r2SCAN+rVV10 run on Cs2MnF2Cl4 [I4/mmm] finished: electron band mass = 1.47 m₀
TASK run on BaPbHf2O6 [Imm2] finished: electron band mass = 0.46 m₀
LDA run on Mg3Zn3S5Se [Cm] finished: electron band mass = 0.19 m₀
LAK run on Ba3TaN3 [Cmcm] finished: electron band mass = 0.45 m₀
PBEsol run on KAlS2 [C2/c] finished: electron band mass = 0.33 m₀
AK13 run on Cd4HgS2Se3 [Cm] finished: electron band mass = 0.21 m₀
r2SCAN run on InGaS2Se [Cm] finished: electron band mass = 0.21 m₀
rVV10 run on ZrTeS4 [C2/m], freestanding sheet, 3 layers (remark: doubtful) finished: electron band mass = 0.21 m₀